Computed values

According to PBEsol, layered perovskite SRO214 [I4/mmm] has a net spin moment of 0.00 Bohr magnetons per atom.

At the r2SCAN level, CuGe2Sb3 [Cc] shows a shear modulus of 30 GPa and a Young's modulus of elasticity of 76 GPa.